Li3LuBr6 (C2) by r²SCAN+rVV10 → E_f -1.86 eV atom⁻¹
Th5N6H2 (R-3m) by r²SCAN+rVV10 → E_f -1.69 eV atom⁻¹
Th3CuAl5 (P-62m) by r2SCAN meta-GGA → E_f -0.45 eV atom⁻¹
half-Heusler HfNiPb by r²SCAN+rVV10 → E_f -0.41 eV atom⁻¹
Zr3Cu4Si2 (P-62m) by r2SCAN meta-GGA → E_f -0.56 eV atom⁻¹
NbO2F (niobium dioxyfluoride) (Amm2) by r²SCAN+D4 → E_f -2.99 eV atom⁻¹
NaLiSe (P6_3/mmc) by DFT (PBE) → E_f -1.13 eV atom⁻¹
NiSe2 (P-1) by r²SCAN+rVV10 → E_f -0.26 eV atom⁻¹ [experiment: NiSe2 (Pa-3): formation enthalpy = -26 kcal/mol, or -0.376 eV/atom (298 K)]
La2MoO4(Te2O5)(TeO3) (Pnma) by r²SCAN+D4 → E_f -2.22 eV atom⁻¹
SrThIr (Cmcm) by r²SCAN+rVV10 → E_f -0.58 eV atom⁻¹
HfTaAl4 (P6_3mc) by r2SCAN meta-GGA → E_f -0.39 eV atom⁻¹
Zn2ThGe4O12 (R-3) by HSE06 hybrid DFT → E_f -2.03 eV atom⁻¹
TiGeSe (P4/nmm) by r²SCAN+rVV10 → E_f -0.90 eV atom⁻¹
Li4UO5 (I4/m) by r²SCAN+rVV10 → E_f -2.73 eV atom⁻¹ [experiment: formation enthalpy = -2639.4 kJ/mol (298.15 K, solution calorimetry)]
AcPdP (I4_1md) by r2SCAN meta-GGA → E_f -1.37 eV atom⁻¹
LiAlSnSe4 (I-4) by r²SCAN+rVV10 → E_f -0.87 eV atom⁻¹
Hf2As2S7 (Pm) by r²SCAN+rVV10 → E_f -1.01 eV atom⁻¹
BaFe2Al9H2 (Cmmm) by r2SCAN meta-GGA → E_f -0.28 eV atom⁻¹
LaRhPb (P-62m) by r2SCAN meta-GGA → E_f -0.77 eV atom⁻¹
CdP2H6I2 (Cmc21) by r²SCAN+rVV10 → E_f -0.22 eV atom⁻¹
BaPd3 (R-3m) by r2SCAN meta-GGA → E_f -0.51 eV atom⁻¹
DyPtAs (P63/mmc) by r2SCAN meta-GGA → E_f -1.40 eV atom⁻¹
Mg2Ni5B2 (R-3m) by r2SCAN meta-GGA → E_f -0.29 eV atom⁻¹
AlVO4 (aluminum vanadate) (C2/m) by r²SCAN+rVV10 → E_f -2.89 eV atom⁻¹